Computed values

PBEsol+D3(BJ) run on BSF (No. 38) (remark: without LO-TO splitting) finished: top zone-centre optical mode = 1338 1/cm
r2SCAN run on InAl4As3P2 (Imm2) (remark: without LO-TO splitting) finished: top zone-centre optical mode = 437 1/cm